Calculated properties

According to r2SCAN-D4//ωB97X-D3(BJ), an intermediate of the gas-phase ligand exchange RhCp(CO)2 + AlH3 → RhH(CO)2 + AlH2Cp (singlet state, off-pathway, with both old and new bonds present) (remark: not checked against measurements) has a H_rel (298 K, separated reactants as zero) of -62.4 kJ mol⁻¹.
At the PBE0-D3(BJ)//ωB97X-D3(BJ) level, an intermediate of the gas-phase ligand exchange Co(acac)2 + BH3 → CoH(acac) + BH2OC(CH3)(CHC(CH3)(O)) (quartet, with both the old and the new bonds; acac: acetylacetonate) (remark: not checked against measurements) shows a H_rel (298 K, separated reactants as zero) of -87.6 kJ mol⁻¹.
According to r2SCAN-D4//ωB97X-D3(BJ), the reactant-side complex (gas-phase ligand exchange, MoO₂Br₂ + BH₃ → MoH(O)₂Br + BH₂Br) (2S+1 = 1) (remark: not checked against measurements) has a H_rel (298 K, separated reactants as zero) of -91.8 kJ mol⁻¹.
At the PBE0-D3(BJ)//ωB97X-D3(BJ) level, the reactant complex of the gas-phase ligand exchange MoH2Cp2 + AlCl3 → MoHCp2Cl + AlHCl2 (2S+1 = 1) (remark: not checked against measurements) shows a H_rel (298 K, separated reactants as zero) of -148.3 kJ mol⁻¹.
According to r2SCAN-D4//ωB97X-D3(BJ), the entrance-channel complex of the gas-phase NH₃ + c-(OSiH₂OSiH₂) → NH₂SiH₂OSiH₂OH reaction (singlet; second reactant: a molecular model of a siloxane ring of two Si; surface modeled: silica) (remark: not checked against measurements) has a H_rel (298 K, separated reactants as zero) of -43.9 kJ mol⁻¹.
At the PBE0-D3(BJ)//ωB97X-D3(BJ) level, the exit-channel complex of the gas-phase WCl₅ + CH₃ → WCl₄ + CH₃Cl abstraction (triplet electronic state) (remark: not checked against measurements; strong spin-orbit coupling is left out) shows a H_rel (298 K, separated reactants as zero) of -134.0 kJ mol⁻¹.
According to PW6B95-D3(BJ)//ωB97X-D3(BJ), an intermediate in the gas-phase ligand metathesis VOCl₃ + BH₃ → VH(O)Cl₂ + BH₂Cl (spin multiplicity 1, containing both the breaking and the forming bonds) (remark: not checked against measurements) has a H_rel (298 K, separated reactants as zero) of -57.6 kJ mol⁻¹.
According to r2SCAN-D4//ωB97X-D3(BJ), the gas-phase association complex of HfCl₄ and Si(OH)(NH₂)₃ preceding formation of Hf(OSi(NH₂)₃)Cl₃ with loss of HCl (singlet; second reactant: a molecular model of a silanol on nitride; surface modeled: silicon nitride) (remark: not checked against measurements) has a H_rel (298 K, separated reactants as zero) of -126.3 kJ mol⁻¹.